Simulation summary

| compound | symmetry | system | theory | remark | result | experimental value |
|---|---|---|---|---|---|---|
| AuNb2C | R-3m, No. 166 | - | r2SCAN+SOC | - | volume 15.0 Å³/atom | - |
| AlYLa2O6 | R-3, No. 148 | - | HSE06+BSE | doubtful | binding energy of the lowest direct exciton 0.583 eV; energy of the lowest bright exciton 5.628 eV; refractive index at 589 nm with excitons 2.124 | - |
| Ir3V2 | Immm, No. 71 | pressurized to 12 GPa | HSE | - | lowest optical phonon at the zone centre (negative if imaginary) 93.83 cm⁻¹ | - |
| SnCa2F8 | C2/m, No. 12 | under +0.75% shear between [010] and [001] | GGA-PBEsol | - | lowest optical phonon at the zone centre (negative if imaginary) 102.0 cm⁻¹; mean electronic relative permittivity 2.299; long-wavelength refractive index (mean over directions) 1.516 | - |
| zinc selenide | - | uniaxial [110] strain of +2.25%, laterally clamped | DFT-LDA | - | computed band gap 0.90 eV | unstrained ZnSe (cubic, F-43m): band gap = 2.67 eV (300 K) |
| MgZr2Au | P4mm | - | r²SCAN | - | phonon-limited resistivity at 300 K 22.1 μΩ cm | - |
| ThSi2-type yttrium disilicide | I4_1/amd, No. 141 | uniaxial [100] strain of +3% | HSE | - | lowest optical phonon at the zone centre (negative if imaginary) 101.2 cm⁻¹ | - |
| Sn3Si4C3 | R3m, No. 160 | +2% biaxial strain parallel to (0001) | r²SCAN | - | volume 18.5 Å³/atom | - |
| Mn3BeTe4 | Cm, No. 8 | - | PBEsol+DMFT | - | computed band gap 1.76 eV | - |
| BiCuS2 | Pnma, No. 62 | pressurized to 3 GPa | HISS | - | computed band gap 1.55 eV | BiCuS2 (Pnma) at ambient pressure: band gap = 1.65 eV |
| InKO2 | P6_3/mmc, No. 194 | - | MACE-MPA-0 (machine-learned potential) | - | bulk modulus 80 GPa | - |
| K3BrCl2F6 | C2/m, No. 12 | - | PET-MAD-S 1.6 (machine-learned potential) | - | transverse speed of sound in a polycrystal 1.375 km/s; elastic Debye temperature 164.9 K | - |